Q: What does r2SCAN+rVV10 give for a surface Pd atom (bonded to 9 Pd, and to Si of the adsorbate; level with the adsorbate-free surface's top heavy atom; one of 5 alike) beside reacted Si2Cl6 (split into Cl3Si (on Pd), 2 × Cl (on Pd) and ClSi (on Pd)) on pristine Pd(111) (coverage = 0.95/nm2) (remark: other products may be lower)?
A: The shortest bond length Pd-Pd is 2.69 Å, the longest bond length Pd-Pd is 2.77 Å and the bond length Pd-Si (to the adsorbate) is 2.38 Å.